DFT results

monoclinic zirconium dioxide, vacancy on the O sublattice adjacent to a substitutional Nb impurity at the Zr site (V_O–Nb_Zr), charge -2, spin 1/2, on the O site with 4 Zr at a mean 2.21 Å, about C1 symmetry, nucleus: Nb with 6 O at 2.07 to 2.36 Å, part of the defect and with the most spin; HSE (remark: transition-metal guests' couplings missed their lab check; much of the isotropic part may be the PAW potential's error; the PAW potential put a test molecule's isotropic part far off; the orbital term is left out, and may be large); smallest-magnitude principal value of the ⁹³Nb hyperfine tensor -106 MHz; ⁹³Nb HFC principal value (middle in magnitude) -170 MHz; principal component of A(⁹³Nb) with the largest absolute value -332 MHz; core spin-polarization correction to the Fermi-contact hyperfine parameter a_iso of ⁹³Nb -47.3 MHz
monoclinic HfO2 in P21/c, N on O's site next to Nb on Hf's site, charge -1, spin 1/2, on the O site with 4 Hf at a mean 2.20 Å, about C1 symmetry, nucleus: Nb with 6 O at 2.05 to 2.26 Å and 1 N at 2.12 Å, part of the defect and with the most spin; HSE (remark: transition-metal guests' couplings missed their lab check; much of the isotropic part may be the PAW potential's error; the PAW potential put a test molecule's isotropic part far off; the orbital term is left out, and may be large); smallest-magnitude principal value of the ⁹³Nb hyperfine tensor -144 MHz; ⁹³Nb HFC principal value (middle in magnitude) -169 MHz; principal component of A(⁹³Nb) with the largest absolute value -464 MHz; core spin-polarization correction to the Fermi-contact hyperfine parameter a_iso of ⁹³Nb -48.2 MHz